Calculated properties

| Formula | Symmetry | Case | lab value | Functional | Remark | Result |
|---|---|---|---|---|---|---|
| 1T-HfSe2 | P-3m1 | sheet, 4 layers | - | r2SCAN+rVV10 | - | electron affinity (EA) 5.1 eV |
| Sr2PH | P3m1 | Ba substituting for Sr (6-fold site), 1 in 18 | - | HSE06@PBE | - | calculated maximum bandgap in the neighbourhood of the Fermi energy 2.363 eV; calculated energy of the lowest unoccupied state relative to the highest occupied state 2.363 eV |
| PbSnSeTe | R3m | (11-20) facet, 6.7-Å-thick slab | - | MACE-MPA-0 (machine-learned potential) | - | surface energy per unit area 0.3 J/m² |
| AlCu | - | (11-20) film, approximately 10 Å thick, with In on the outermost Al sites | - | LDA+SOC | - | density of states within about 0.2 eV of the Fermi energy 0.386 states/eV per atom |
| Zn2InAl3O8 | Cm | neutral V_Al (site 2 of 3), 28 atoms per supercell, pure elements as reference | - | DFT-PBEsol | doubtful: it includes the strain energy of another functional's geometry | defect formation energy 11.2 eV |
| CsAs4F13 | I-4 | neutral F vacancy (site 4 of 4), 36-atom cell | - | DFT (LDA) | - | total spin magnetic moment of the cell 1 μ_B; maximum spin magnetic moment on a single atom 0.395 μ_B |
| rock-salt ZnO | Fm-3m | (0 0 1) facet, 13.0-Å-thick slab | ZnO (P63mc): electron affinity = 4.5 eV | PBE+D3 | - | electron affinity (EA) 4.5 eV |
| Si2N2O | Cmc21 | Sb substituting for Si, 1 in 12 | - | DFT-PBEsol | - | substitutional energy 6.2 eV |
| TiTaSi4 | C2 | Ga_Si (site 4 of 4), sublattice concentration 1/20 | - | DFT-PBEsol | - | density of states within about 0.4 eV of the Fermi energy 0.381 states/eV per atom |
| NaBiTe2 | R3m | (11-20) facet, 10.5-Å-thick slab | - | DFT-PBEsol | - | electron affinity (EA) 4.0 eV |
| GeS2 | P3221 | (10-10) surface, 11.5 Å film | - | DFT (LDA) | - | calculated smallest direct gap 1.828 eV |
| Cu2Sb | P4/nmm | Pb substituting for Sb, 25% Pb | - | optB86b-vdW | - | density of states within about 0.4 eV of the Fermi energy 0.309 states/eV per atom |
| HgZnSeTe | P3m1 | (11-20) facet, 6.5-Å-thick slab | - | vdW-DF-cx | - | calculated smallest direct gap 1.304 eV |
| ScAl3O6 | R3 | - | - | revTPSS | - | calculated maximum bandgap in the neighbourhood of the Fermi energy 5.314 eV; calculated energy of the lowest unoccupied state relative to the highest occupied state 5.314 eV |
| Ga2AlN3 | Immm | - | - | DFT (LDA) | - | volume per atom 9 Å^3/atom |
| SiC | Pmm2 | H substituting for C (next to 4 C), under +2.4% of biaxial strain in the (010) plane, 1 in 16 | - | DFT-PBE | - | density of states within about 0.4 eV of the Fermi energy 0.214 states/eV per atom |